Simulation summary

S-containing Σ = 17 (530)[001] symmetrical tilt boundary in BCC Mo, interstitial impurity, 1.15 impurity atoms per nm² | r²SCAN + Landauer transport (remark: this method missed its lab check on pure metals' clean boundaries; may not be converged) | impurity-induced excess boundary resistance (resistance × area): -0.012 fΩ m² | RA product: 0.848 fΩ m² | 1 − T̄ (T̄ = mean electron transmission probability): 50.4 % | Landauer conductance per unit cross-sectional area: 0.5938 ×10¹⁵ S/m²